L12 Ni3Sn (space group Pm-3m) | mBEEF | density of states within about 0.4 eV of the Fermi energy: 0.751 states/eV per atom
Au4 Ca2 Ga3 Mg1 (space group P-4m2, No. 115) | mBEEF | density of states within about 0.4 eV of the Fermi energy: 0.421 states/eV per atom
Ga2 In1 Te4 (space group I-4, No. 82), neutral V_Te, supercell size: 35 atoms | AM05 | density of states within about 0.4 eV of the Fermi energy: 0.236 states/eV per atom
N1 Si1 Ti2 (space group P6_3/mmc, No. 194), Sn_Si, substituted fraction x = 1/8 | DFT-HSE06 | density of states within about 0.4 eV of the Fermi energy: 0.345 states/eV per atom
Cd1 Cu4 Yb1 (space group F-43m, No. 216), neutral Yb_Cd, supercell size: 24 atoms | HSE12 (remark: doubtful) | density of states within about 0.4 eV of the Fermi energy: 0.316 states/eV per atom
Mo1 Se8 Ta1 W2 (space group P-6m2, No. 187) | GFN1-xTB (tight binding) (remark: doubtful: it relaxed to a cell whose proportions differ from the given one's by over 8%) | density of states within about 0.4 eV of the Fermi energy: 0.313 states/eV per atom
L12 TiPd3, Cd_Pd, substituted fraction x = 1/24 | DFT-HSE06 | density of states within about 0.4 eV of the Fermi energy: 0.788 states/eV per atom
Fe3 Ti2 Zr1 (space group P4/mmm, No. 123) | DFT-r2SCAN (remark: doubtful) | density of states within about 0.4 eV of the Fermi energy: 0.346 states/eV per atom
As3 Se1 Sn4 (space group Cmmm, No. 65) | DFT-PBEsol | density of states within about 0.4 eV of the Fermi energy: 0.446 states/eV per atom
Au1 Ca3 Ge2 In3 (space group P31m, No. 157) | SCAN+rVV10 | density of states within about 0.4 eV of the Fermi energy: 0.196 states/eV per atom
Cd1 Sb2 (space group P-3m1, No. 164) | DFT (LDA) | density of states within about 0.4 eV of the Fermi energy: 0.434 states/eV per atom
Hf1 N2 Ti1 (space group P6_3/mmc, No. 194), neutral V_Hf, supercell size: 32 atoms | DFT-HSE06 | density of states within about 0.4 eV of the Fermi energy: 0.233 states/eV per atom